Calculated properties

Within RPBE, Al diffusion along the coincidence interface of Cu(111) with bcc Ta(110) (matched at 14:10 surface cells, rotated by 10.2°, Ta strained by 3.1% and -2.7%) (remark: the same calculation in r2SCAN missed its lab check; an idealized interface; may depend on the cell's width) is found to have an Em of the Al–vacancy complex on Cu sites, ∥ [1̄01] of 0.91 eV and an Em of the Al–vacancy complex on Cu sites, ∥ [12̄1] of 0.91 eV.